NbMoSi (No. 62); r2SCAN meta-GGA; field gradient Vzz (Nb) 2.53 ×10²¹ V/m²; field gradient's asymmetry (Nb) 0.70; quadrupole coupling size (Nb) 19.6 MHz; highest NQR line (Nb) 3.13 MHz; field gradient Vzz (Mo) -4.80 ×10²¹ V/m²; field gradient's asymmetry (Mo) 0.63
SrAl (No. 166); r²SCAN+rVV10; field gradient Vzz (Sr) -0.18 ×10²¹ V/m²; field gradient's asymmetry (Sr) 0.00; quadrupole coupling size (Sr) 1.32 MHz; highest NQR line (Sr) 0.219 MHz; field gradient Vzz (Al) 1.65 ×10²¹ V/m²; field gradient's asymmetry (Al) 0.00